[MACE-MPA-0 (machine-learned potential)] MgZnSiGeO6 (space group R3): Debye temperature from elastic constants = 643.7 K
[LDA] (110) tetragonal ScInN2 surface (space group P4/mmm), d_slab = 11.4 Å (remark: doubtful: it includes the strain energy of another functional's geometry): surface energy per unit area = 1.21 J m⁻²
[PET-OMat-S (machine-learned potential)] (100) monoclinic Mo2CoS4 surface (space group C2/m), d_slab = 11.3 Å: surface energy per unit area = 2.31 J m⁻²
[GGA-PBEsol] WTiO4 (space group P21/c): formation energy per atom = -2.48 eV/atom